DFT results

Formula & System & Functional & Remark & Result \\
\hline
amorphous Si3N4 with surface concentrations [F] = 4.3 nm⁻² and [NH] = 4.3 nm⁻² & etch step (*N)2(*NH)SiF + HF(g) + NH3(g) → (*N)(*NH)SiF2 + *NH + NH3(g) (HF breaking the Si-N back bond (to *N), with NH3 as the proton's relay), at the Si atom initially bonded to one F (1.59 Å) and three N (1.69, 1.80, 1.84 Å), 1.84 Å bond cleaved, 1.16 nm² surface cell & HSE06-D3(BJ)//r2SCAN+rVV10 & not checked against measurements; one patch of a glass that a learned potential made; one site of one small amorphous model; the surface is metastable, as it has a lower form & co-adsorption energy of both molecules before reaction (negative if bound) -1.38 eV \\
α-cristobalite SiO2(101) with 4.9 single silanols per nm² & reaction O-Si(OEt)3* + H2O + H2O → O-Si(OH)(OEt)2* + EtOH + H2O (co-reactant's ligand exchange; following O-H* + Si(OEt)4 → O-Si(OEt)3* + EtOH; the grafted Si is bonded to one O of the surface), 1.63 nm² cell & HSE06-D3(BJ)//r2SCAN+rVV10 & not checked against measurements & co-adsorption energy of both molecules before reaction (negative if bound) -1.19 eV; reaction energy (from the separated reactants to the separated products) 0.23 eV; reaction energy (from the separated reactants to the separated products, at the best site found) 0.12 eV; reaction energy (from the separated reactants to the adsorbed products, before desorption) -0.35 eV; desorption energy of both gaseous products 0.57 eV \\